Calculated properties

[GGA-PBEsol] Ca2Pd3AgIn4 (space group P-4m2, tetragonal): mean atomic volume = 22 A^3/atom
[HSE06+D3] AlIn2Se3 (space group P1, triclinic), +3.6% axial strain in the [010] direction: calculated band gap Eg = 1.5 eV
[r²SCAN] PbGe2Si5 (space group Pmm2, orthorhombic), under an applied pressure of 4 GPa: maximum distance from Ge to its first-shell neighbors = 2.388 angstrom, dilatation ΔV/V = -4.618 %
[N12] MnCo4Pd (space group P2/m, monoclinic) (remark: doubtful: it includes the strain energy of another functional's geometry): formation energy per atom = 0.1 eV/atom
[vdW-DF] rock salt ZrN (space group Fm-3m, cubic) (remark: without LO-TO splitting): top zone-centre optical mode = 458 cm-1
[rigid-ion Morse (force field)] pyrochlore Gd2Sn2O7, shear strain of +1.8% between the [110] and [001] directions: elastic strain energy = 1.171 meV/atom, shearing stress = 1.555 GPa
[HSE] La2Mn2O5 (space group Pbam), +4.5% shear strain between [001] and [010]: calculated band gap Eg = 0.0 eV
[MACE-MPA-0 (machine-learned potential)] Co4IrNiAl2 (space group Cmmm): G_VRH = 66.27 GPa, Hill Young's modulus EH = 176.9 GPa, polycrystalline Poisson's ratio ν (Hill average) = 0.334, longitudinal acoustic velocity (polycrystalline average) = 5.338 km s⁻¹, shear sound speed (polycrystalline) = 2.663 km s⁻¹, elastic-constant Debye temperature TD = 388.4 K
[MEAM (force field)] Co2FeNi3 (space group P4/mmm, tetragonal): elastic stiffness constant C44 = 103.2 GPa, polycrystalline Poisson's ratio ν (Hill average) = 0.306, longitudinal acoustic velocity (polycrystalline average) = 6.009 km s⁻¹, shear sound speed (polycrystalline) = 3.179 km s⁻¹, elastic-constant Debye temperature TD = 472.9 K
[r²SCAN] YRuPd (space group Imma, orthorhombic): formation energy per atom = -0.5 eV/atom
[PET-OMAD-S (machine-learned potential)] Ti2VSi2 (space group P4/mbm, tetragonal): formation energy per atom = -0.8 eV/atom
[G0W0+BSE] C6H2B2Cl2O4 (space group P-1), at 2 GPa: binding energy of the lowest zero-momentum exciton = 1.392 eV, excitation energy of the lowest-lying bright excitonic state = 4.293 eV, index of refraction n at a wavelength of 589 nm accounting for electron-hole attraction = 1.780
[HSE] CdGa2GeAs4 (space group I-42m, tetragonal): formation energy per atom = -0.3 eV/atom
[HSE] Ta2W2Co (space group I4/mmm) (remark: not the ground state): elastic stiffness constant C13 = 167.8 GPa, elastic stiffness constant C33 = 379.3 GPa, elastic stiffness constant C44 = 118.4 GPa, maximum atom-resolved spin moment = 1.932 Bohr magnetons, polycrystalline Poisson's ratio ν (Hill average) = 0.295, longitudinal acoustic velocity (polycrystalline average) = 4.969 km s⁻¹
[SevenNet-0 (machine-learned potential)] B7NP6 (space group I-4m2, tetragonal), (001) biaxial strain, ε∥ = +3%, ε⊥ = 0: elastic strain energy = 21.81 meV/atom, avg. in-plane stress (+ = tension) = 10.19 GPa
[MACE-MPA-0 (machine-learned potential)] Co2Pd3Fe (space group Pmm2): frequency of the lowest Γ-point optical mode (negative values denote imaginary frequencies) = 72.42 cm-1